| Formula | Space group | Case | Method | Remark | Result | measured |
|---|---|---|---|---|---|---|
| SrMgHfPbO6 | Pmm2 | - | SevenNet-0+D3(BJ) (machine-learned potential) | - | atomic volume 15 Å³ per atom | - |
| rhombohedral Li₂NbBiO₆ | R3, #146 | biaxially strained by +3.6% in the (0001) plane | GGA-PBEsol | - | energy difference ΔE with respect to the unstrained lattice 15.96 meV atom⁻¹; mean in-plane stress (negative in compression) 6.062 GPa | - |
| SnS2 | - | sheet, +1.5% biaxial strain in its plane | PBE+D3(BJ) | - | energy difference ΔE with respect to the unstrained lattice 4.820 meV atom⁻¹; avg. in-plane σ2D (tension > 0) 1.298 N/m | - |
| trigonal NiZnSn₂ | P-3m1, #164 | biaxially strained by -1% in the (0001) plane | GGA-PBE | - | atomic volume 19 Å³ per atom | - |
| rhombohedral TiO₂ | R32, #155 | - | HSE | - | theoretical minimum vertical band gap 5.392 eV | TiO2 (anatase, I41/amd): smallest direct gap = 3.5 eV |
| orthorhombic BaSrTi₂O₆ | Imm2, #44 | - | r²SCAN | doubtful: it includes the strain energy of another functional's geometry | E_form -3.5 eV atom⁻¹ | - |
| rhombohedral ScLaBiTiO₆ | R3, #146 | - | CHGNet 0.3.0 (machine-learned potential) | - | atomic volume 13 Å³ per atom | - |
| spinel MgRh₂O₄ | Fd-3m, #227 | uniaxially strained by -2% along [001] | GGA-PBEsol | doubtful | direction-averaged hole mass mh (harmonic mean) 2.874 m_0 | - |
| wurtzite LiF | - | biaxially strained by -2% in the (11-20) plane | GGA-PBEsol | - | energy difference ΔE with respect to the unstrained lattice 2.083 meV atom⁻¹; mean in-plane stress (negative in compression) -1.175 GPa | - |
| tetragonal ordered AlP₀.₅Sb₀.₅ | P-4m2, #115 | - | GGA-PBEsol | - | elastic stiffness c33 99.26 GPa; elastic stiffness c44 44.84 GPa; Poisson's ratio from the Hill-averaged bulk and shear moduli 0.275; empirically estimated Vickers hardness 5.386 GPa; polycrystalline longitudinal sound velocity 5.736 km s⁻¹; shear sound speed (polycrystalline) 3.196 km s⁻¹ | - |
| monoclinic In₄PO₄I | C2/m, #12 | - | GGA-PBEsol | - | atomic volume 19 Å³ per atom | - |
| HfSnSi2O8 | I-4m2 | -1.2% biaxial strain in the (001) plane | MACE-MPA-0 (machine-learned potential) | without LO-TO splitting | highest-frequency Γ mode without LO–TO splitting 982 cm-1 | - |